{"formula": "Th7Ni3", "sg": "P63mc", "xc": "r2SCAN meta-GGA", "orbital-resolved DOS at EF for Th 6d (eV⁻¹ per Th atom)": 0.90, "orbital-resolved DOS at EF for Th 5f (eV⁻¹ per Th atom)": 0.32, "orbital-resolved DOS at EF for Ni 3d (eV⁻¹ per Ni atom)": 0.28}
{"formula": "ScIr2Ga", "sg": "P4/mmm", "xc": "r2SCAN meta-GGA", "imaginary part of the dielectric constant due to interband transitions at 0.5 eV": 39, "imaginary part of the dielectric constant due to interband transitions at 0.75 eV": 65, "imaginary part of the dielectric constant due to interband transitions at 1 eV": 37, "imaginary part of the dielectric constant due to interband transitions at 1.25 eV": 33, "imaginary part of the dielectric constant due to interband transitions at 1.5 eV": 22, "imaginary part of the dielectric constant due to interband transitions at 2 eV": 21}
{"formula": "Ru2FeGa", "sg": "P4/mmm", "xc": "r2SCAN meta-GGA", "minimum ruthenium–iron bond distance d_min [Å]": 2.58, "minimum ruthenium–gallium bond distance d_min [Å]": 2.59}
{"formula": "Sr5Se7", "sg": "P-1", "xc": "r²SCAN+rVV10", "average Sr Bader charge [e]": 1.51, "average Se Bader charge [e]": -1.08}
{"formula": "Cu3Mn4O12", "sg": "Immm", "xc": "r²SCAN+U", "mean atoms-in-molecules (AIM) basin volume for Cu [Å3]": 8.2, "mean atoms-in-molecules (AIM) basin volume for Mn [Å3]": 6.6, "mean atoms-in-molecules (AIM) basin volume for O [Å3]": 10.7}
{"formula": "IrPd2Al2", "sg": "Cmmm", "xc": "r2SCAN meta-GGA", "n(Ir 5d) per atom summed over filled states": 8.2, "EF-referenced center of mass of the occupied Ir 5d partial DOS [eV]": -3.61, "n(Pd 4d) per atom summed over filled states": 9.4, "EF-referenced center of mass of the occupied Pd 4d partial DOS [eV]": -3.28, "n(Al 3p) per atom summed over filled states": 2.1, "EF-referenced center of mass of the occupied Al 3p partial DOS [eV]": -4.69}
{"formula": "Ce2PoO2", "sg": "I4/mmm", "xc": "r²SCAN shifted to the HSE06 gap", "computed optical absorption onset relative to Eg [eV]": 0.29, "lowest photon energy with direct absorption coefficient α_dir ≥ 10 μm⁻¹ [eV]": 2.72, "absorption coefficient at 589 nm from direct transitions [per μm]": 0.00, "ideal solar cell efficiency for a 0.5 μm thick absorber with direct absorption only [%]": 11.2}
{"formula": "LiMgPtGe", "sg": "F-43m", "xc": "r2SCAN meta-GGA", "minimum lithium–germanium bond distance d_min [Å]": 2.68, "minimum lithium–magnesium bond distance d_min [Å]": 2.68, "minimum magnesium–platinum bond distance d_min [Å]": 2.68}
{"formula": "ordered Ba1.5Sr0.5SnO3", "sg": "P-3m1", "xc": "r²SCAN shifted to the HSE06 gap", "ordinary-ray index of refraction at a wavelength of 589 nm": 2.26, "refractive index at 589 nm for light polarized along c": 2.12}
{"formula": "Ca3Zn2Ge4", "sg": "C2/m", "xc": "r2SCAN meta-GGA", "g(EF) [per eV per atom]": 0.17}
{"formula": "KCuSe", "sg": "Cmcm", "xc": "r²SCAN+rVV10", "potassium electric field gradient (Vzz) [×10²¹ V/m²]": 1.29, "EFG asymmetry parameter η at the K site": 0.06, "magnitude of the K quadrupole coupling constant [MHz]": 1.88, "highest zero-field quadrupole resonance frequency of the K nuclei [MHz]": 0.940, "copper electric field gradient (Vzz) [×10²¹ V/m²]": -8.14, "EFG asymmetry parameter η at the Cu site": 0.09}
{"formula": "Hf2Cu2In", "sg": "P4/mbm", "xc": "r2SCAN meta-GGA", "g(EF) [per eV per atom]": 0.52}
{"formula": "ordered BaHf0.5Ti0.5O3", "sg": "Fm-3m", "xc": "r2SCAN meta-GGA", "elastic stiffness constant C11 [GPa]": 323, "elastic stiffness constant C12 [GPa]": 103, "elastic stiffness constant C44 [GPa]": 113}
{"formula": "HfGa4Al", "sg": "P21/m", "xc": "r2SCAN meta-GGA", "volume-normalized absorption cross section of a small nanosphere in water (400–700 nm) [μm²/μm³]": 7.8, "volume-normalized absorption cross section of a small nanosphere in water (700–1350 nm) [μm²/μm³]": 2.9}
{"formula": "PdAu4Sn", "sg": "C2/m", "case": "119Sn Mössbauer spectrum", "xc": "r2SCAN meta-GGA", "isomer shift (IS) at the Sn site relative to CaSnO3 or SnO2 [mm/s]": 2.07, "Sn Mössbauer ΔEQ [mm/s]": 0.91, "tin electric field gradient (Vzz) [×10²¹ V/m²]": -10.7, "EFG asymmetry parameter η at the Sn site": 0.40}
{"formula": "Pd5TlTe", "sg": "P4/mmm", "xc": "r2SCAN meta-GGA", "mean atoms-in-molecules (AIM) basin volume for Pd [Å3]": 17.4, "mean atoms-in-molecules (AIM) basin volume for Tl [Å3]": 17.7, "mean atoms-in-molecules (AIM) basin volume for Te [Å3]": 20.4}
{"formula": "LaRhP", "sg": "P213", "xc": "r2SCAN meta-GGA", "G [GPa]": 26.2, "elastic modulus [GPa]": 73.1, "Poisson's ratio ν": 0.40, "density ρ [g/cc]": 7.24, "K [GPa]": 117, "universal anisotropy factor AU": 1.6}
{"formula": "Sc2MnCo3", "sg": "P63/mmc", "xc": "r2SCAN meta-GGA", "CIE L*": 80, "CIELAB a*": -1, "CIELAB b*": 2, "CIELAB chroma C*": 2}
{"formula": "FrKS", "sg": "P4/nmm", "xc": "r²SCAN+rVV10", "average Fr Bader charge [e]": 0.75, "average K Bader charge [e]": 0.76, "average S Bader charge [e]": -1.51}
{"formula": "La8Ir4Pd", "sg": "C2/m", "xc": "r2SCAN meta-GGA", "resistivity × MFP, worst axis [×10⁻¹⁶ Ω m²]": 29.6, "spin polarization P of the electric current [%]": 24}
{"formula": "ScCoIr", "sg": "Imma", "xc": "r2SCAN meta-GGA", "resistivity × MFP, worst axis [×10⁻¹⁶ Ω m²]": 15.4, "spin polarization P of the electric current [%]": 24}
{"formula": "C12H9ClN2S", "sg": "P-1", "xc": "r²SCAN+rVV10", "n(C 2p) per atom summed over filled states": 2.8, "centre of gravity of the occupied C 2p states with respect to the top of the valence band [eV]": -5.42, "n(H 1s) per atom summed over filled states": 0.7, "centre of gravity of the occupied H 1s states with respect to the top of the valence band [eV]": -6.32, "n(N 2p) per atom summed over filled states": 3.4, "centre of gravity of the occupied N 2p states with respect to the top of the valence band [eV]": -5.23}
{"formula": "KGaI2", "sg": "Cm", "xc": "r²SCAN+rVV10 shifted to the HSE06 gap", "long-wavelength refractive index": 2.19, "high-frequency dielectric constant ε∞": 4.80, "refractive index n (λ = 589 nm)": 2.39, "long-wavelength Δn": 0.035, "optical birefringence at 589 nm": 0.067, "lowest photon energy with direct absorption coefficient α_dir ≥ 1 μm⁻¹ [eV]": 2.59}
{"formula": "PbCuPdF6", "sg": "C2", "xc": "r²SCAN+U", "E_hull [meV atom⁻¹]": 80, "density ρ [g/cc]": 5.73, "ΔEf with SOC [eV/atom]": -1.846}
{"formula": "Sr6RhAu2N", "sg": "P21/c", "xc": "r2SCAN meta-GGA", "n(Rh 4d) per atom summed over filled states": 9.2, "EF-referenced center of mass of the occupied Rh 4d partial DOS [eV]": -1.44, "n(Au 5d) per atom summed over filled states": 9.9, "EF-referenced center of mass of the occupied Au 5d partial DOS [eV]": -4.63, "n(N 2p) per atom summed over filled states": 4.8, "EF-referenced center of mass of the occupied N 2p partial DOS [eV]": -1.82}
{"formula": "Ti6Fe5Ru", "sg": "Immm", "xc": "r2SCAN meta-GGA", "n(Ti 3d) per atom summed over filled states": 2.9, "EF-referenced center of mass of the occupied Ti 3d partial DOS [eV]": -2.53, "n(Fe 3d) per atom summed over filled states": 7.0, "EF-referenced center of mass of the occupied Fe 3d partial DOS [eV]": -2.07, "n(Ru 4d) per atom summed over filled states": 7.4, "EF-referenced center of mass of the occupied Ru 4d partial DOS [eV]": -3.28}
{"formula": "Ba2Fe3O8", "sg": "P-1", "xc": "HSE06 hybrid DFT", "size of the largest magnetic moment inside any iron atomic sphere [μ_B]": 3.30, "size of the largest magnetic moment inside any oxygen atomic sphere [μ_B]": 0.12}
{"formula": "Ti8CN2", "sg": "C2/m", "xc": "r2SCAN meta-GGA", "bulk elastic modulus [GPa]": 162}
{"formula": "CrB-type SrSi", "sg": "Cmcm", "xc": "r2SCAN meta-GGA", "smallest silicon–silicon separation d_min [Å]": 2.49, "minimum strontium–silicon bond distance d_min [Å]": 3.26}
{"formula": "BaIrAl3", "sg": "Imma", "xc": "r2SCAN meta-GGA", "CIE L*": 75, "CIELAB a*": -1, "CIELAB b*": -2, "CIELAB chroma C*": 2}
{"formula": "Y2Ir3CuP4", "sg": "P-4m2", "xc": "r2SCAN meta-GGA", "g(EF) [per eV per atom]": 0.39}
{"formula": "Ta3Cr3N", "sg": "Fd-3m", "xc": "r2SCAN meta-GGA", "E_f [eV/atom]": -0.41}